Calculated properties

amorphous Hf58Si29Ti13 oxide was studied in r2SCAN+rVV10 (remark: a learned potential made the glass; this method failed its lab check; its conductivities tend to be low), where its Allen-Feldman thermal conductivity at 300 K equals 0.699 W m⁻¹ K⁻¹ and its thermal diffusivity a (T = 300 K) equals 0.305 mm²/s. Within r2SCAN+rVV10, a-SiCaOxNy (Si:Ca = 94:6, O:N = 48:52) (remark: a learned potential made the glass; this method failed its lab check; its conductivities tend to be low) is found to have an Allen-Feldman thermal conductivity at 300 K of 1.15 W m⁻¹ K⁻¹ and a thermal diffusivity a (T = 300 K) of 0.580 mm²/s. Within r2SCAN+rVV10, a-Ge0.25Si0.08Te0.14Se0.53 (remark: a learned potential made the glass; this method failed its lab check; its conductivities tend to be low) is found to have an Allen-Feldman thermal conductivity at 300 K of 0.142 W m⁻¹ K⁻¹ and a thermal diffusivity a (T = 300 K) of 0.114 mm²/s. Within r2SCAN+rVV10, a-In0.7Mg0.3O1.35 (remark: a learned potential made the glass; this method failed its lab check; its conductivities tend to be low) is found to have an Allen-Feldman thermal conductivity at 300 K of 0.824 W m⁻¹ K⁻¹ and a thermal diffusivity a (T = 300 K) of 0.322 mm²/s.